DFT results

bare monoclinic ZrO2(-111), surface Zr atom (bonded to 6 O, and to Cl of the adsorbate; 1.3 Å below the adsorbate-free surface's top heavy atom; one of 2 alike) beside intact adsorbed BCl3, coverage 0.75 per nm² by r²SCAN+rVV10 → min. Zr-O bond distance 2.10 Å, longest Zr–O bond length 2.21 Å, surface–adsorbate Zr–Cl bond length 2.75 Å